Calculated properties

HgBaAsH [P4/nmm, no. 129], (001) plane strained biaxially by -1.5% | DFT (LDA) | density of states within about 0.2 eV of the Fermi level 0.110 states/eV per atom | energy relative to the unstrained cell 1.680 meV/atom | mean in-plane stress, positive in tension -0.804 GPa
Si7C [Cm, no. 8] | DFT-r2SCAN | density of states within about 0.2 eV of the Fermi level 0.070 states/eV per atom